Simulation summary

Crystal, Space group, System, Functional, Remark, Magnetic moment per atom [μB per atom], lab value
copper dichloride (CuCl2), R-3m, -, PBE+D3(BJ), -, 0.33, -
nickel diiodide (NiI2), C2/m, -2.4% [100] uniaxial strain, rVV10, -, 0.00, -
MgNi2O3, P-3m1, -, PBEsol, -, 0.67, -
MnSe, F-43m, spins alternating (001) planes, PBE, -, 0.00, -
monoclinic Cr3Se4, -, +2% [010] uniaxial strain, MS2, -, 1.43, -
MnCr2O4, F-43m, -, PBEsol, -, 0.86, "MnCr2O4 (spinel, Fd-3m): saturation moment per atom = 0.166 μB (0 K)"
FePdB2, I-4m2, -, PBEsol, -, 0.20, -
Cs2MoNaF6, Fm-3m, -, PBEsol, -, 0.30, -
orthorhombic yttrium orthochromite, -, -2% (100) biaxial strain, r²SCAN, not the ground state, 0.60, -
CuF2, -, sheet, MS2, -, 0.33, -
Co10Pd5Ni, Pm, -, r2SCAN+rVV10, -, 1.36, -
rhombohedral ferric fluoride, -, -, WC, -, 0.00, -